Q: What does r2SCAN meta-GGA give for a freestanding 1.1 nm thick membrane with (100) surface orientation, made of copper dialuminide (#140) (11 atomic layers, Al termination on both faces, as-cut d_12 = 1.09 Å to the subsurface Al layer, ordered H overlayer on the top face, coverage 3.5 atoms nm⁻², T = 300 K, I ∥ [001], atomic-sphere projection) (remark: partly reconstructed from the ideal cut)?
A: The G_ads/G_total (ballistic, adsorbed H) is 0.4 %, the fraction of the ballistic conductance carried by layer 1 from the top (Al) is 6.1 %, the fraction of the ballistic conductance carried by layer 2 from the top (Al) is 6.4 %, the fraction of the ballistic conductance carried by layer 3 from the top (Cu) is 15.0 %, the fraction of the ballistic conductance carried by layer 4 from the top (Al) is 5.3 % and the fraction of the ballistic conductance carried by layer 5 from the top (Al) is 6.3 %.

Q: What does HSE06 hybrid DFT give for Ag on Zn's site next to Mg on Zn's site in wurtzite ZnO (P63mc) (charge 0, spin 1/2, about C1 symmetry, nucleus: O with 3 Zn at 1.95 to 1.96 Å and 1 Ag at 2.23 Å, 2.23 Å from the atom with the most spin)?
A: The isotropic ¹⁷O HFCC is -29.9 MHz, the anisotropic ¹⁷O hyperfine coupling constant b (A∥ = a + 2b) is -22.1 MHz, the ¹⁷O quadrupolar coupling constant C_Q is -1.80 MHz, the EFG asymmetry (V_xx − V_yy)/V_zz is 0.45, the Voronoi spin population of the atom is 0.129 electrons and the N_s↑ − N_s↓ in the atom's PAW sphere is 0.005 electrons.

Task: estimate the r2SCAN meta-GGA result for (001) cleavage with Ni replacing Mo atoms at the fracture plane in moly disilicide (#139) (C11b structure, Ni sheet of 2.44 nm⁻² or 1 per 4 primitive surface cells, uncharged cell, fracture plane between atomic layers spaced 1.33 Å, Si outermost on each face) (remark: not checked against measurements).
Answer: relaxed ΔW_sep per Ni atom (bulk-to-surface E_seg, negative if embrittling) -2.17 eV, relaxed (W_sep − W_sep,pure)/W_sep,pure -17.2 % and relaxed cleavage energy (sum over both faces) 4.08 J/m^2

Q: What does RPBE give for Sn diffusion along the coincident-site Cu(111)/Al2O3(0001) heterointerface (Al-terminated α-Al2O3) (13:4 heterointerface supercell, azimuthal angle 13.9°, misfit strain of -4.2% and -4.2% accommodated in Al2O3) (remark: the same calculation in r2SCAN missed its lab check; an idealized interface; the cell's two interfaces act on each other across the thin layer)?
A: The excess energy of Sn on a substitutional site over the most favorable Sn configuration there is 0.29 eV.

Q: What does r2SCAN+rVV10 give for a short-circuited RuAl(001)/Al0.67Sc0.33N(0001)/RuAl(001) capacitor with a wurtzite film and Ru-terminated electrodes (8 cation planes thick, ordered alloy with zigzag chains of the rarer cation, CsCl-type RuAl strained to fit the film, abrupt single-domain model, polarized from bottom to top, with one N moved from the film's outermost layer into the electrode at the top interface, one per 83 Å², neutral cell, planes counted from the interface that the polarization points away from) (remark: not checked against measurements; the electrode is strained by up to 5.5%)?
A: The cation ⟨q_Bader⟩ in cation layer 7 is 2.22 e and the cation ⟨q_Bader⟩ in cation layer 8 is 2.04 e.

Q: What does HSE06 on r2SCAN geometries give for an O atom (bonded to 3 Ga; 2.60 Å from the defect) at interstitial H (charge +1; as a hydroxyl; nearest metals Ga at 2.5 Å, Ga at 2.6 Å, Ga at 2.6 Å, Ga at 3.1 Å and Ga at 3.2 Å) in amorphous In-Ga-Zn-O (In:Ga:Zn = 1:4:1) (remark: such values missed their lab check; a learned potential made the glass)?
A: The ¹⁷O QCC (C_Q) is 6.54 MHz.

Task: estimate the r2SCAN meta-GGA result for iridium monosilicide (#62) (isostructural with MnP, axes chosen so that b < a < c, pulled parallel to [100], only the axial stress nonzero).
Answer: lowest phonon frequency at 5.6% tensile strain (small-supercell wavevectors, translational modes excluded, negative if imaginary) 0.57 THz

Q: What does r2SCAN on HSE06 geometries give for the carbon–zinc complex (C(O)–Zn(Al)) in alpha-aluminum(III) oxide (#167) (charge +2, spin 1/2, about C1 symmetry, nucleus: O with 1 C at 1.42 Å and 3 Al at 1.90 to 2.16 Å, 1.42 Å from the atom with the most spin) (remark: in a test radical the isotropic part was over 25% off the all-electron value)?
A: The isotropic ¹⁷O HFCC is -17.5 MHz and the anisotropic ¹⁷O hyperfine coupling constant b (A∥ = a + 2b) is -13.2 MHz.

Q: What does optB88-vdW//rev-vdW-DF2 give for the reaction Ti(CH3CH(CH3)O)4* → Ti(CH3CH(CH2)O)(CH3CH(CH3)O)3* + H* on Si/Ti-terminated C54-TiSi2(131) (axes a < b < c) (remark: the same calculation in rev-vdW-DF2 missed its lab check)?
A: The barrier height from the adsorbed reactant to the transition state is 1.48 eV and the transition-state energy relative to the gas-phase reactant is -2.53 eV.

Q: What does HSE06 on r2SCAN geometries give for an O atom (bonded to 3 In; 2.88 Å from the defect) at an O vacancy with one H 2.5 Å away (charge -1; as H on metal; the missing O was bonded to 4 In; the metals nearest to the vacant site are In at 1.9 Å, In at 2.0 Å, In at 2.0 Å, In at 2.4 Å and In at 3.7 Å) in amorphous In-Ga-Zn-O (In:Ga:Zn = 4:1:1) (remark: such values missed their lab check; a learned potential made the glass; the structure isn't a minimum in HSE06; it may ionize in a larger cell; metals trap two of the electrons, and in HSE06 such forms are almost never as stable as charge +1; includes a lasting rearrangement of the glass)?
A: The ¹⁷O QCC (C_Q) is 5.87 MHz.

Task: estimate the G0W0@r2SCAN + r2SCAN relaxation energies result for interstitial N in ZrSiO4 (I41/amd) (remark: a lower state may be missing; an unsure finite-size correction; the carriers may be the host's own; a charge may not be stable; the host's gap may be too narrow; not converged with the cell's size; not checked against measurements).
Answer: (+4/+3) charge transition level above the VBM 0.11 eV

Q: What does optB86b-vdW on r2SCAN geometries give for the osmium interstitial (Os(i)) in tungsten mononitride (#221) (remark: not checked against measurements; a lower, disordered structure isn't counted; a lower resting form isn't counted; it pushes an atom of W off its site)?
A: The solution energy of Os relative to bulk Os is 2.19 eV.